DFT (PBEsol) gives orthorhombic WReP2 (#25) a density of states within about 0.4 eV of the Fermi level of 0.462 states/eV per atom.
MS2 gives V2CAs (P63/mmc) a density of states within about 0.4 eV of the Fermi level of 0.532 states/eV per atom.
PBE+D3(BJ) predicts that ZnO (P4/nmm) (remark: doubtful) has a density of states within about 0.4 eV of the Fermi level of 0.054 states/eV per atom.
DFT-LDA gives trigonal Cd2MnNiO4 (#156) (superlattice with a 2 + 2 repeat) (remark: not the ground state) a density of states within about 0.4 eV of the Fermi level of 0.453 states/eV per atom, a spin polarisation near the Fermi level of -33.83 % and a largest spin moment on one atom of 3.551 μB.